Calculations on the asymmetric 41.0° grain boundary (1 -11 7)/(3 -3 1) (Σ57) in fcc Rh with DFT-r2SCAN yield a radius of the largest interstitial hole, to the nearest nucleus of 2.12 Å.